Computed values

Task: estimate the HSE06 hybrid DFT result for AlTi15O32 (space group I-4m2).
Answer: density 3.88 g/cm³ and energy above competing phases 45 meV/atom

Task: estimate the r2SCANh result for monoclinic Mo2TaGaTe3 (space group P2_1/m).
Answer: net moment 0.0 μB per atom

Q: What does r2SCAN meta-GGA give for orthorhombic SnMgK2 (space group Cmcm) (no spin)?
A: The energy of formation is -0.2 eV per atom.

Task: estimate the r2SCAN meta-GGA result for tetragonal AlCu3 (space group I4/mmm).
Answer: energy of formation -0.2 eV per atom
As measured, AlCu3 (phase not stated) has a formation enthalpy of -16.8 kcal/mol (298 K).

Task: estimate the DFT (PBEsol) result for orthorhombic Cu6Y4Cs3O4I13 (space group Pmma).
Answer: density 5.28 g/cm³

Q: What does r2SCAN meta-GGA give for the (100) surface of Zr2Fe3Ni (space group Pmma)?
A: The surface energy is 2.4 J/m².

Q: What does G₀W₀@r2SCAN give for rhombohedral HfMg2O4 (space group R-3m)?
A: The calculated band gap by G0W0 is 6.48 eV.

Q: What does r2SCAN+rVV10 give for monoclinic Ba3SiO (space group C2/c)?
A: The energy of formation is -1.3 eV per atom.

Q: What does HSE06 hybrid DFT give for C-type scandium sesquioxide?
A: The energy of formation is -3.7 eV per atom.
In the lab, Sc2O3 (Ia-3) shows a formation enthalpy of -1910.6 kJ/mol.

Task: estimate the B3LYP result for monoclinic IrPt7O15F (space group Pm).
Answer: energy of formation -0.6 eV per atom

Q: What does r2SCAN meta-GGA give for cubic Be4CoSi (space group F-43m)?
A: The shear modulus is 146 GPa and the Young's modulus is 338 GPa.

Task: estimate the r2SCAN meta-GGA result for hexagonal CoRb2Si3O9 (space group P6_3/m).
Answer: bulk modulus 95 GPa

Task: estimate the r2SCANh result for tetragonal calcium titanium trioxide perovskite.
Answer: energy of formation -3.5 eV per atom
Experimentally, CaTiO3 (Pnma) has a formation enthalpy of -1660.6 kJ/mol (298 K).

Q: What does r2SCAN meta-GGA give for a neutral missing Cd atom (v_Cd) in cubic Al3CdLiP4 (space group P-43m) (Cd-rich)?
A: The defect formation energy is 3.5 eV.

Q: What does r2SCAN meta-GGA give for trigonal GeSi35C36 (space group P3m1)?
A: The shear modulus is 199 GPa and the Young's modulus is 461 GPa.

Task: estimate the r2SCAN meta-GGA result for a (310)-oriented surface of orthorhombic Mo2SiO6 (space group Pbcn).
Answer: work function 5.6 eV